HSE predicts that B interstitial migration in hafnium dioxide (HfO₂) (space group Pca2₁, #29) (path: the lowest for long-range travel along one line, charge +3) (remark: a rival form or path lies close; not checked against measurements) has a lowest principal value of the saddle's elastic dipole less the ground state's orientation average (positive if it expands the crystal) of -9.6 eV, a middle principal value of the saddle's elastic dipole less the ground state's orientation average (positive if it expands the crystal) of 0.6 eV and a highest principal value of the saddle's elastic dipole less the ground state's orientation average (positive if it expands the crystal) of 5.2 eV.